{"compound": "reaction WCl₂Br₃(g) + e⁻ → WClBr₃(g) + Cl⁻(g)", "method": "PBE0-D3(BJ)//ωB97X-D3(BJ)", "remark": "not checked against measurements", "thermochemical threshold energy at 0 K [eV]": -0.80}
{"compound": "the reaction cyclo[CH(SiH2)CHCHCHCH]* → cyclo[CH(SiH)CHCHCHCH]* + H* on Si-terminated MnP-type RhSi(011) (axes b < a < c)", "method": "RPBE//rev-vdW-DF2", "remark": "not checked against measurements", "reaction energy (each species adsorbed separately) [eV]": 0.05}
{"compound": "tetragonal CuAl₂", "space_group": "No. 140", "system": "Mo substituting for Cu", "method": "PBEsol on r2SCAN geometries", "remark": "not checked against measurements", "solution energy (against bulk Mo and bulk Cu) [eV]": 1.26}
{"compound": "As-substituted 3C-SiC (F-43m, 1.56% of the C sublattice, dopant concentration 7.6×10²⁰ cm⁻³)", "system": "periodic dopants in the neutral charge state, lattice vectors of the r2SCAN-relaxed undoped host, spin-orbit effects omitted", "method": "TASK on r2SCAN geometries", "remark": "the same calculation in HSE06 missed its lab check", "optical effective mass (undoped host with as many electrons in rigid bands) [m_e]": 0.322, "unscreened plasma energy (undoped host with as many electrons in rigid bands) [eV]": 1.80}
{"compound": "aqueous half-reaction [Pt(OH)2(H2O)4]²⁺ + 2 H⁺ + 2 e⁻ ⇌ [Pt(H2O)4]²⁺ + 2 H2O", "method": "r2SCAN-D4/SMD//B3LYP-D4 with 12 explicit outer waters", "remark": "the method's mean absolute error on like measurements is 0.30 V", "standard reduction potential vs SHE [V]": 0.72}
{"compound": "a-In-Ga-Zn-O (In:Ga:Zn = 2:1:3) containing an F_i defect", "system": "at a site where it rests at charge -1 as a fluoride ion, with F bonded to Ga at 2.00 Å, Zn at 2.05 Å, In at 2.37 Å, Fermi level at the conduction band minimum, against ½F2", "method": "HISS", "remark": "a learned potential made the glass; not checked against measurements; one site in one model", "formation energy (charge -1) [eV]": -3.49}
{"compound": "polar orthorhombic ZrO₂ (space group 29) with cation-site Sc at 6.25% and compensating O vacancies on 1.56% of the O sublattice", "system": "+2% biaxial strain relative to the polar phase's (001) plane, lowest-energy orientation for this phase, one Zr₃₀Sc₂O₆₃ SQS cell", "method": "r2SCAN+rVV10", "effective coordination number of Sc": 6.0, "mean bond length of Sc [Å]": 2.146, "effective coordination number of Zr": 6.5, "mean bond length of Zr [Å]": 2.150, "effective coordination number of O": 3.3, "mean bond length of O [Å]": 2.150}
{"compound": "intermediate in the aqueous oxidation of the Si-Ge bond of SiH(OH)2-GeH3 (a cluster model of SiGe) by HO2⁻", "system": "3 further explicit waters, etchant at 1 mol/L, multistep oxidation; at this point: adduct", "method": "ωB97M-V/SMD//B3LYP-D4", "Si-Ge Wiberg bond order (bond to the leaving group)": 0.79, "intrinsic atomic orbital charge on the central Si [e]": 1.31, "intrinsic atomic orbital charge on the leaving Ge [e]": 0.08}
{"compound": "a-InGaZnO₄ cooled at a rate of 270 × 10¹² K/s", "system": "14 non-hydroxyl O atoms (those within 4 Å of the defect) at interstitial H (charge -1; as a hydroxyl; nearest metals Ga at 2.4 Å, In at 2.5 Å, Zn at 2.6 Å, In at 2.7 Å and Zn at 2.7 Å)", "method": "r2SCAN", "remark": "not checked against measurements; a learned potential made the glass; it may ionize in a larger cell; metals trap two of the electrons, and in HSE06 such forms are almost never as stable as charge +1; includes a lasting rearrangement of the glass; without the cell's charged background, about 0.2 eV higher per unit of positive charge", "mean initial-state O 1s binding-energy shift (relative to the same atoms without the defect) [eV]": 0.09}
{"compound": "non-crystalline In–Ga–Zn oxide with [In]:[Ga]:[Zn] = 4:2:3", "system": "In atom (bonded to 5 O; 3.22 Å from the defect) at an O vacancy (charge +2; the missing O was bonded to 3 In and 1 Ga; nearest metals In at 2.0 Å, In at 2.4 Å, In at 2.7 Å, Ga at 2.9 Å and In at 3.2 Å)", "method": "HSE06 on r2SCAN geometries", "remark": "such values missed their lab check, which had only other elements; a learned potential made the glass", "quadrupole coupling C_Q of ¹¹⁵In [MHz]": -224}
{"compound": "otherwise H-passivated (110) surface of Ge", "system": "band of the Ge-H stretch of GeH bonded to four Ge (one mode per cell) at the reacting site after the step GeH3* → GeH* + H2(g) (at two bonded surface atoms (Ge-GeH3 and Ge-H)), 1.4 nm² supercell", "method": "r2SCAN+rVV10", "remark": "the product may have lower forms", "mean length of the stretching bonds [Å]": 1.547, "Cartesian force constant between the bond's two atoms (along the bond) [eV/Å²]": 14.5}
{"compound": "CH₃CH₂C on Pt(111)", "method": "rev-vdW-DF2", "shortest bond from adsorbate C to surface Pt [Å]": 2.01, "longest C-C bond length within the adsorbate [Å]": 1.54, "C-H bond length within the adsorbate [Å]": 1.10}
{"compound": "non-crystalline In–Ga–Zn oxide with [In]:[Ga]:[Zn] = 3:1:2", "system": "Ga atom (bonded to 4 O; 3.70 Å from the defect) at an O vacancy holding one H (charge -1; as H on metal; the missing O was bonded to 2 In, 1 Ga and 1 Zn; nearest metals Ga at 1.9 Å, Zn at 1.9 Å, In at 2.1 Å, In at 2.3 Å and In at 3.7 Å)", "method": "LAK on r2SCAN geometries", "remark": "such values missed their lab check; a learned potential made the glass; metals trap two of the electrons, and in HSE06 such forms are almost never as stable as charge +1", "quadrupole coupling C_Q of ⁷¹Ga [MHz]": 23.3}
{"compound": "transition state of the gas-phase reaction Mo(CO)5 + SiF(OH)(OSiH3)2 → MoH(OSiF(OSiH3)2)(CO)5", "system": "singlet path; second reactant: a molecular model of a silanol beside a fluoride; surface modeled: silica", "method": "ωB97X-D3(BJ)", "H-O distance (breaking bond) [Å]": 1.51, "H-O Mayer bond order (breaking bond)": 0.19, "Mo-H distance (forming bond) [Å]": 1.72, "Mo-H Mayer bond order (forming bond)": 0.50, "Mo-O distance (forming bond) [Å]": 2.21, "Mo-O Mayer bond order (forming bond)": 0.41}
{"compound": "Ge(001)-2x1:Cl", "system": "reaction SiCl2(g) + Cl* → SiCl3* (insertion in a surface bond) at a surface Sn atom next to Ge, surface cell area 2.56 nm²", "method": "HSE06-D3(BJ)//r2SCAN+rVV10", "remark": "not checked against measurements", "reaction energy (from the separated reactants to the product) [eV]": -2.25}
{"compound": "an extra Co atom in amorphous GeSe2", "system": "mean over cells' lowest sites", "method": "PBEsol on r2SCAN geometries", "remark": "not checked against measurements; a learned potential made the glass; the guest binds to a flaw of the glass in some cells; this method may prefer other sites; inside a band", "transition level above valence band (+1/0) [eV]": -0.10}
{"compound": "the aqueous reaction SiF4 + H3PO4 → HF + SiF3(OP(O)(OH)2)", "system": "undissociated molecules at 1 mol/L in pure water, no explicit solvent", "method": "PBE0-D3(BJ)/SMD//B3LYP-D4", "remark": "checked against only a few measurements; the continuum hydrates HF too weakly", "Gibbs energy of reaction at 25 °C [kJ/mol]": 34.7}
{"compound": "gaseous InMe2(OH)", "system": "name: hydroxodimethylindium", "method": "ωB97M-V without VV10//ωB97X-D3(BJ)", "remark": "not checked against measurements", "mean static electronic polarizability [Å³]": 10.0}
{"compound": "wurtzite Al0.75Sc0.25N with Zn on 4.17% of the cation sites and O on 4.17% of the anion sites", "system": "stress-free, one quasi-random Al34Sc12Zn2N46O2 cell", "method": "r2SCAN+rVV10", "effective coordination number of N": 3.8, "mean bond length of N [Å]": 1.930, "effective coordination number of O": 3.3, "mean bond length of O [Å]": 1.940}
{"compound": "gaseous Rh(C2H4)2(acac)", "system": "acac: acetylacetonate", "method": "ωB97M-V//PBE0-D3(BJ)", "ground-state spin multiplicity": 1}
{"compound": "gas-phase formation of TiCl₃I and HCl from TiCl₄ and HI by protonolysis", "method": "PW6B95-D3(BJ)//ωB97X-D3(BJ)", "remark": "the same calculation in ωB97M-V missed its lab check on activation energies", "activation enthalpy at 298 K (from separated reactants, singlet path) [kJ/mol]": 58.5}
{"compound": "gas-phase reaction BH2(NiPr2) → BH3 + iPrN=CMe2", "method": "ωB97M(2)//PBE0-D3(BJ)", "remark": "not checked against measurements; the saddle lies below the separated products", "activation enthalpy at 298 K (one step) [kJ/mol]": 190.3}
{"compound": "adsorbate-free Rh(111)", "system": "surface Rh atom (bonded to H and 9 Rh, and to Se of the adsorbate; 0.1 Å above the adsorbate-free surface's top heavy atom; one of 2 alike) beside reacted H2Se (split into Se (on Rh) and 2 × H (on Rh)), coverage = 1.01/nm2", "method": "RPBE ΔSCF on r2SCAN+rVV10 geometries", "remark": "its lab check passed, but had no case like this; other products may be lower", "core-level Rh 3d5/2 binding energy (from the Fermi level, calibrated to one measured line) [eV]": 307.07, "core-level Rh 3d5/2 binding-energy shift (relative to the substrate's own line) [eV]": -0.15}
{"compound": "clean (101̄0)-oriented β-Si₃N₄ surface", "system": "etch step PF3(g) → F (on 1 Si) + PF2 (on 1 N), with the surface's N-Si and N-Si parted (PF3 breaking its P-F bond), 1.32 nm² supercell", "method": "r2SCAN+rVV10", "remark": "not checked against measurements; no saddle was found; the barrier from the intact adsorbed state is unknown", "activation barrier (from the start of the path) [eV]": 0.00}